Calculated properties

Calculations on As₂S₂SiSn (P1) with PBE0-1/3 (remark: doubtful: it includes the strain energy of another functional's geometry) yield a mixing energy relative to SiAsS and SnAsS in the P-1 structure of 5.131 meV atom⁻¹.

Calculations on As₄S₄Si₃Sn (P1) with vdW-DF2 (remark: doubtful: the cell and its end members may not have kept one structure) yield a mixing energy relative to SiAsS and SnAsS in the P-1 structure of 10.02 meV atom⁻¹.